DFT-r2SCAN predicts that FePt5Ni6 [Immm, no. 71] has a lattice constant a of 3.762 Å, a cell parameter along the b axis of 7.245 Å, a lattice parameter c of 11.32 Å, a mass density of 14.89 g/cc, a nearest-neighbor distance averaged over all atoms of 2.580 Å and an average distance d_avg from Pt to the 12 nearest atoms of 2.637 Å.